DFT results

Within r²SCAN+U, CdFe2PaO6 in P1 is found to have an E_hull of 83 meV/atom, a theoretical density of 7.38 g/cc and a spin-orbit-corrected formation energy per atom of -2.328 eV atom⁻¹. Ga3Au4MgLa2 in P-4m2 was studied in r²SCAN, where its Ga 4s electron count per atom (filled states) equals 1.3, its occupied Ga 4s band centre relative to EF equals -6.52 eV, its Ga 4p electron count per atom (filled states) equals 2.5 and its occupied Ga 4p band centre relative to EF equals -2.80 eV. SrAlSi in P-6m2 was studied in r²SCAN, where its K0 equals 56 GPa. Ga7Zn2Ag2 in C2/c was studied in r²SCAN, where its Ag 4d projected DOS at the Fermi level (states/eV per Ag atom) equals 0.055, its Zn 3d projected DOS at the Fermi level (states/eV per Zn atom) equals 0.012, its Ga 4s projected DOS at the Fermi level (states/eV per Ga atom) equals 0.064 and its Ga 4p projected DOS at the Fermi level (states/eV per Ga atom) equals 0.32. Within r²SCAN, PtRh6W5 in Immm is found to have an interband contribution to ε2 at 3 eV of 27 and an interband contribution to ε2 at 5 eV of 12. Within r²SCAN, Ca12Au5N2 in C2/m is found to have a density of states at the Fermi level of 0.36 per eV per atom. RhBiS2 in R-3m was studied in r²SCAN, where its elastic stiffness C11 equals 144 GPa, its elastic stiffness C12 equals 66.3 GPa, its elastic stiffness C13 equals 49.6 GPa, its elastic stiffness C33 equals 202 GPa, its elastic stiffness C44 equals 7.7 GPa and its elastic stiffness C14 equals 0.4 GPa. In5MgS8 in F-43m was studied in r²SCAN, where its elastic stiffness C11 equals 79.3 GPa, its elastic stiffness C12 equals 60.2 GPa and its elastic stiffness C44 equals 26.8 GPa.